[r²SCAN-D4//rev-vdW-DF2] solid Ni(C8H16N3S2)2 (C8H16N3S2 has SMILES CCN(CC)C([S-])=NC(=S)N(C)C), molecular crystal, space group P21/c, 2 formula units per primitive cell (remark: the same calculation in rev-vdW-DF2 missed its lab check on differences between like compounds): molar enthalpy of sublimation at T = 298 K = 201.5 kJ/mol
[rev-vdW-DF2] solid Ca(C9H10BN6)2 (C9H10BN6 has SMILES c1cnn([BH-](n2cccn2)n2cccn2)c1), molecular crystal, space group P21/c, 4 formula units per primitive cell, hypothetical packing copied from the Sr analogue (remark: this method missed its lab check on differences between like compounds; this functional's sublimation energies depend on the pseudopotentials): molar enthalpy of sublimation at T = 298 K = 151.1 kJ/mol
[rev-vdW-DF2] solid Gd(C12H22NO2)3 (C12H22NO2 has SMILES CCC(C=C([O-])C(C)(C)C)=NCCOC), molecular crystal, space group P-1, 2 formula units per primitive cell, hypothetical packing copied from the Nd analogue (remark: this method missed its lab check on differences between like compounds; this functional's sublimation energies depend on the pseudopotentials): molar enthalpy of sublimation at T = 298 K = 183.7 kJ/mol